First-principles data

KLaMg4As4 (C2/c); r2SCAN; computed Eg: 1.60 eV
Rb2(N3)Br (P4/mbm); HSE06; computed Eg: 5.23 eV
PtIBr (Pc); HSE06; computed Eg: 1.61 eV
Cd3O2Cl2 (P21/c); r2SCAN; computed Eg: 1.79 eV